{"compound": "orthorhombic TiMoCoAl", "space_group": "Pmmm", "system": "(010) in-plane biaxial strain of -3%", "method": "WC", "density of electronic states g(E) within roughly 0.2 eV on either side of the Fermi level [states/eV per atom]": 1.025, "mean Fermi speed [10⁵ m/s]": 3.022, "ΔE vs. the undeformed cell [meV atom⁻¹]": 26.49, "mean in-plane normal stress in the tension-positive convention [GPa]": -10.41}
{"compound": "Hf2S3Se", "system": "atomically thin sheet, +1.5% in-plane uniaxial strain perpendicular to the shortest lattice vector", "method": "RPBE", "ΔE vs. the undeformed cell [meV atom⁻¹]": 1.851, "in-plane uniaxial stress (+ tensile, − compressive) [N/m]": 1.050}
{"compound": "monoclinic In4GaP4As", "space_group": "Cm", "system": "(001) in-plane biaxial strain of +2%", "method": "DFT-PBEsol", "electron effective mass [mₑ]": 0.03}
{"compound": "monoclinic YScSi2O7", "space_group": "C2", "method": "GW (G0W0 from PBEsol)", "calculated minimum vertical band gap [eV]": 7.470}
{"compound": "tetragonal Zr2CN", "space_group": "P4/mmm", "method": "DFT (LDA)", "volume [Å³/atom]": 12.1}
{"compound": "trigonal TaNb3S4Se4", "space_group": "P3m1", "method": "rev-vdW-DF2", "remark": "doubtful", "density of electronic states g(E) within roughly 0.4 eV on either side of the Fermi level [states/eV per atom]": 0.692}
{"compound": "trigonal Cs2LiCrF6", "space_group": "P-3m1", "method": "PBE+U", "formation energy from the elements [eV per atom]": -3.14}
{"compound": "monoclinic Pb6SeTe5", "space_group": "C2/m", "method": "DFT-PBE", "volume [Å³/atom]": 34.4}